DFT results

Formula	Symmetry	System	Theory	Remark	Result
CuB3SeS3 (0 0 1) surface	C2/m, No. 12	-	r2SCAN	may be polar	surface energy γ 0.43 J m-2
KMo2O4	P-1	temperature: 900, bands: hse06, carriers: electrons, doping: 19	perturbation theory (r²SCAN)	-	electronic relative permittivity ε_el provided to AMSET 7.0
ZnInAlAs2Se	Cm	temperature: 300	r2SCAN	-	phonon thermal conductivity κ_ph in the direction where it is highest, from the Boltzmann equation with r2SCAN at 300 K 11.86 W m-1 K-1; isotopically pure average lattice thermal conductivity at 300 K (r2SCAN, BTE) 10.95 W m-1 K-1; fractional four-phonon contribution to the inverse lifetime of heat-carrying phonons at 300 K from Boltzmann transport theory at the r2SCAN level 9.7 %; mean free path above which phonons carry half of the heat at 300 K (Boltzmann transport, r²SCAN) 195.9 nm; κ_lat along the a axis at 300 K from the phonon Boltzmann equation in r2SCAN 11.52 W m-1 K-1; r2SCAN lattice thermal conductivity κ_L in the b direction at 300 K from the phonon Boltzmann equation 11.86 W m-1 K-1
Ti3N5	P4/mmm, No. 123	-	r2SCAN	-	bulk modulus 203 GPa
Zr5ThGe2O16 (1 0 3) surface	P-42m, No. 111	-	r2SCAN	-	surface energy γ 1.46 J m-2
BS	P63/mmc	-	r²SCAN+D3	-	energy barrier for interlayer sliding 1.38 meV/Å²; energy barrier for interlayer sliding at the more resistant gap if two exist 1.38 meV/Å²
trirutile-type magnesium tantalate (1 1 0) surface	-	-	r2SCAN	-	ionization potential (IP) 7.95 eV
Nb2Be2O7	C2/c, No. 15	-	HSE06	-	average volume per atom 11.1 Å^3/atom